DFT results

loss of one H atom from adsorbed HCN to the Al/Ni-terminated NiAl(110) surface, leaving CN* and H*; RPBE//rev-vdW-DF2 (remark: not checked against measurements); ΔE of reaction with adsorbates at infinite separation 0.01 eV
P2O5-SiO2 glass with an atomic ratio Si:P of 8:1 (model composition Si32P4O74), reaction P=O + NH3 → P(NH2)-OH of one molecule with one P=O bond, at one 1.45 Å bond picked as typical, with the attacked P bonded to 4 O, and the double bond's O to 1 P; r2SCAN+rVV10 (remark: barely checked against measurements; the glass is a bond-switching model; probably about 0.2 eV too low, to judge by coupled cluster on molecules); saddle-point energy (isolated molecule + pristine glass taken as zero) 1.38 eV; transition-state energy above the molecule's lowest state beside the bond 1.83 eV
a-InGaZnO (In:Ga:Zn = 1:2:1), H atom (neighbours Zn at 1.64 Å (which has 3 O), Zn at 1.69 Å (3 O); nearest O at 2.91 and 2.92 Å) at an O vacancy holding two H (charge 0; as two H on metals; the missing O was bonded to 1 Ga and 3 Zn; nearest metals Zn at 1.7 Å, Zn at 1.9 Å, Zn at 1.9 Å, Ga at 2.4 Å and In at 3.5 Å); r²SCAN (remark: such values missed their lab check, which had only other elements; a learned potential made the glass; includes a lasting rearrangement of the glass); ²H quadrupole coupling constant C_Q 0.060 MHz; EFG asymmetry parameter η 0.47
(111)[1-10] STGB in rutile SnO2; GGA-PBEsol (remark: not checked against measurements); grain boundary energy 0.902 J m-2
diamond cubic Si (Fd-3m), In-Si pair (In_Si–Si_i), charge 0, spin 1/2, about Cs symmetry, nucleus: Si with 5 Si at 2.33 to 2.56 Å, 2.56 Å from the atom with the most spin, mean of 2 alike; r2SCAN on HSE06 geometries (remark: probably depends on the cell's size; the isotropic part lacks core polarization); ²⁹Si a_iso -33.2 MHz; axial component b of the ²⁹Si hyperfine tensor (A∥ = a + 2b) -1.13 MHz
gas-phase dissociation SiCpF2 → SiF2 + Cp; B2GP-PLYP-D3(BJ)//ωB97X-D3(BJ) (remark: not checked against measurements); D_0 1.10 eV
non-crystalline InGaZnO4 formed by cooling at 270 kelvin per picosecond, 11 O atoms (those within 4 Å of the defect) at interstitial H (charge -1; as H on metal; nearest metals Ga at 1.5 Å, Zn at 2.5 Å, In at 2.6 Å, Zn at 2.9 Å and In at 3.3 Å); r²SCAN (remark: not checked against measurements; a learned potential made the glass; usually not the lowest form at this charge; without the cell's charged background, about 0.2 eV higher per unit of positive charge); initial-state ⟨E_B(defect) − E_B(no defect)⟩ for the O 1s level of the same atoms -0.01 eV
NH2/NH-terminated β-Si3N4(0001) (6.0 and 6.0 nm⁻², respectively), recoil ejection of Si(NH2) from the surface, individual trajectory after a 22.62 eV surface-normal kick toward the vacuum on Si(NH2) as a whole, linked to the slab by 3 Si–N bonds, its Si located 2.27 Å below the uppermost atom, 1.50 nm² cell at 0 K; r2SCAN molecular dynamics; vertical displacement of Si(NH2) at 56.99 fs 3.51 Å; vertical displacement of Si(NH2) at 70.96 fs 4.03 Å; vertical displacement of Si(NH2) at 85.3 fs 4.53 Å; vertical displacement of Si(NH2) at 98.78 fs 5.00 Å
gaseous MoH(SiH3)Cl4; ωB97X-D3(BJ) (remark: a species has a lower, rearranged form); total dipole moment 1.03 D
α-GeTe, Sb-on-Ge substitution; r2SCAN+rVV10; Bader charge on Sb for defect charge state q = +1 0.53 e
gallium nitride (GaN) (P63mc), 90° Shockley partial dislocation on the basal plane, 1/3⟨1-100⟩(0001) slip system, line direction ξ = ⟨11-20⟩, lowest-energy core of those found, dipole supercell with cores 15 Å apart; r²SCAN (remark: not checked against measurements; a split core, whose energy depends on the cell); E_c at r_0 = b, Ga/N core average 0.689 eV/Å; total energy per unit length of dislocation line, E_core + E_el + E_SF, Ga/N core average 1.238 eV/Å
methyl-terminated amorphous SiO2 with residual OH (2.8 Si-CH3 and 1.4 OH per nm²), a model of SiOCH, reaction O-H* + SiH3Me → O-SiH2Me* + H2 (SiH3Me = methylsilane), lateral cell area 1.45 nm², under 10 Pa of gas; transition-state theory on rev-vdW-DF2//r2SCAN+rVV10 (remark: this method missed its lab check on sticking probabilities; one patch of a glass that a learned potential made; the slab may have a lower form); Arrhenius parameter E_a for the rate constant from the adsorbed state at 250 °C 1.52 eV; log k (base 10, k in s⁻¹) for the surface reaction from the adsorbed state at 250 °C -3.4; log10 of the reverse rate constant in s⁻¹ at 250 °C -12.7; decadic logarithm of the reaction probability per incident molecule at 250 °C -15.4
H-covered Ge(001)-2×1, with its top layer of Si, reaction H* + H* → H2(g) (recombinative desorption; both atoms leave one Si atom) with both atoms from the first of two neighbouring top atoms that aren't dimerised (SiH-H and SiH-H), 2.56 nm² slab cell; HSE06-D3(BJ)//r2SCAN+rVV10 (remark: r2SCAN+rVV10 missed its lab check on barriers; the saddle covers only part of the step); activation energy 2.02 eV; barrier for the back reaction of the adsorbed products 0.33 eV
tungsten silicide (WSi2) (I4/mmm), randomly distributed H interstitials, 3.2 defects per 100 lattice sites; GGA-PBEsol; N(E_F) 0.14 states/(eV atom)
gas-phase ion-pair process e⁻ + Si(CF3)F → SiF⁺ + CF3⁻ + e⁻; r2SCAN-D4//ωB97X-D3(BJ) (remark: not checked against measurements); thermochemical onset at 0 K 8.83 eV
a-InGaZnO (In:Ga:Zn = 4:2:3), O atom (bonded to 2 In, 1 Ga and 1 Zn; 3.98 Å from the defect) at interstitial H (charge -1; as H on metal; nearest metals In at 1.9 Å, In at 2.1 Å, In at 3.0 Å, Zn at 3.3 Å and Ga at 3.6 Å); r²SCAN (remark: not checked against measurements; a learned potential made the glass; usually not the lowest form at this charge; without the cell's charged background, about 0.2 eV higher per unit of positive charge; with the core hole its sign may differ); initial-state contribution to the O 1s binding energy shift from the average over O atoms in the defect-free film 0.34 eV; initial-state ΔBE(O 1s) vs. the same atom without the defect 0.05 eV